DFT results

* Hf3ZrO8 (I-42m): WC calculated band gap 4.4 eV
* Be12Ti (#139): PBE lattice constant a 7.318 Å, lattice constant c 4.166 Å, density 2.323 g/cm³, mean distance to the nearest neighbour 2.161 Å, shortest distance from Ti to its first shell of neighbours 2.568 Å, longest distance from Ti to its first shell of neighbours 2.789 Å [lab value: a = 7.36, c = 4.195 Å (ThMn12 type), density = 2.26 g/cm³ (X-ray density)]
* ordered Hf0.25Zr0.25Ti0.5Si2 (#38): LDA density of states within about 0.4 eV of the Fermi level 0.274 states/eV per atom
* orthorhombic-I HfO2 (#61), biaxially strained by +1.6% in the (001) plane: PBEsol energy relative to the unstrained cell 7.775 meV/atom, mean in-plane stress, positive in tension 7.042 GPa